Simulation summary

* gaseous TeH(CF3)⁺, doublet, cation of: hydrido(trifluoromethyl)tellurium: ωB97X-D3(BJ) charge on the Te atom from Hirshfeld population analysis (HPA) 0.75 e, charge on the H atom from Hirshfeld population analysis (HPA) 0.09 e, Hirshfeld (stockholder) charge of the trifluoromethyl moiety 0.16 e, unpaired spin population on tellurium from Hirshfeld analysis 0.96, unpaired spin population on hydrogen from Hirshfeld analysis 0.01, Hirshfeld spin population of the trifluoromethyl group 0.03
* α-Al2O3(0001) slab with a fluorinated surface holding 15.3 F per nm², reaction Al* + 3 F* + Hacnac(g) → Al vacancy + AlF2(acnac)(g) + HF(g) (acnac = 4-iminopent-2-en-2-olate) at a top Al atom (originally bonded to 3 O and 3 F), 1.37 nm² cell: r²SCAN+rVV10 (remark: this method missed its lab check on which materials etch) net reaction energy per atom removed 3.78 eV